DFT results

Formula, Space group, System, Theory, Remark, Result
ScAl2N3, Cm, "C substitutional on N (site 2 of 6), 5.56% C-doped", GGA-PBEsol, -, net spin moment of the cell 0.999 μB; largest spin moment on one atom 0.278 μB
HfSnS4, P3m1, "Lu substitutional on Hf (site 1 of 2), 1 of 6 replaced", HSE06+D3(BJ), -, computed gap between filled and empty levels 0.000 eV
Cs2RuO2Cl4, I4/mmm, "(100) facet, 14.5 Å thick", HISS+SOC, -, ionization potential 8.30 eV
Hf2TaSe6, R-3, "freestanding sheet, 1 ML", vdW-DF-C09, doubtful: it includes the strain energy of another functional's geometry, formation energy -1.05 eV/atom
Sr2PdAuIn4, Amm2, "(010) facet, 11.4 Å thick", HSEsol, doubtful, density of states within about 0.2 eV of the Fermi level 0.434 states/eV per atom
stannite Cu2HgSiTe4, I-42m, "Mo substituting for Hg, 1 in 4", r²SCAN, "doubtful: the moment doesn't fit the electron count, so bands are partly filled on this k-mesh", net spin moment of the cell 1.852 μB; largest spin moment on one atom 1.433 μB
In3Al2AsSb4, I-4m2, "(100) surface, 6.7 Å film", HSE, -, surface energy 0.52 J/m2
HfTiS4, P2_1, "(100) facet, 5.8 Å thick", HSE12, -, electron affinity 5.05 eV
ZrTiGeSi3, C222_1, "neutral Zr antisite on the Si site (14-fold site), 36-atom simulation cell", HSEsol, -, density of states within about 0.4 eV of the Fermi level 0.325 states/eV per atom
CoGaGe, P4/nmm, "(100) facet, 7.8 Å thick", r²SCAN, doubtful: it includes the strain energy of another functional's geometry, surface energy 1.34 J/m2
Pb4SSe2Te, P2/m, "neutral Te antisite on the Pb site (next to 1 S, 3 Se and 2 Te), 32-atom simulation cell", DD-r²SCANH, "doubtful: the cells may differ in a second way, such as a distortion that only some of them made, so their differences needn't come from the stated change", computed widest gap near the Fermi level 0.530 eV; computed gap between filled and empty levels 0.530 eV
GeSi4C5, C2, -, DD-r²SCANH, -, computed widest gap near the Fermi level 1.527 eV; computed gap between filled and empty levels 1.527 eV
La5AuSn2, Pbam, "(100) facet, 12.1 Å thick", HSE, -, density of states within about 0.2 eV of the Fermi level 0.603 states/eV per atom
Ta3W2C5, Immm, -, r²SCAN, -, density of states within about 0.2 eV of the Fermi level 0.356 states/eV per atom
Li8Pb3, C2/m, -, HSE, -, density of states within about 0.4 eV of the Fermi level 0.194 states/eV per atom
CuInHfSe4, Imma, "Mn substitutional on Cu, 1 of 4 replaced", r²SCAN, -, lattice constant a 7.650 Å; lattice constant b 7.828 Å; lattice constant c 11.27 Å; mean distance from the doped site to its 4 nearest neighbours 2.520 Å; change in volume per atom 1.390 %
CuSnBiSe3, P2_1/m, -, HSE, -, lattice constant a 8.596 Å; lattice constant b 4.048 Å; lattice constant c 9.049 Å; density 6.715 g/cm³; mean distance to the nearest neighbour 2.676 Å; β of the conventional cell 99.41 °
SnZnSeTe, Cm, "Sb substitutional on Se, 1 of 9 replaced", HSE, doubtful: it includes the strain energy of another functional's geometry, substitution energy 1.72 eV
Ni2CuSn, P4/mmm, "neutral Cu antisite on the Sn site, 32-atom simulation cell", LDA, -, density of states within about 0.4 eV of the Fermi level 0.493 states/eV per atom
hexagonal zirconium monoxide, -, "Li substitutional on Zr (3-fold site), 1 of 18 replaced", r²SCAN, -, lattice constant a 5.298 Å; lattice constant c 3.160 Å; mean distance from the doped site to its 3 nearest neighbours 2.164 Å; change in volume per atom -0.512 %
Nb2AsP, C2, "Zr substitutional on Nb (site 3 of 5), 1 of 16 replaced", TM, doubtful: it includes the strain energy of another functional's geometry, substitution energy -0.23 eV
Hf2NiP, P2_1/m, "(010) facet, 3.6 Å thick", MACE-MPA-0 (machine-learned potential), -, surface energy 2.04 J/m2
Mg4Ag3, R-3, -, OFR2, doubtful, density of states within about 0.4 eV of the Fermi level 0.320 states/eV per atom
PdSiS2Se, C2/m, "As substituting for Se, 1 in 6", HSE, -, computed widest gap near the Fermi level 1.064 eV; computed gap between filled and empty levels 1.064 eV; net spin moment of the cell 1 μB; largest spin moment on one atom 0.168 μB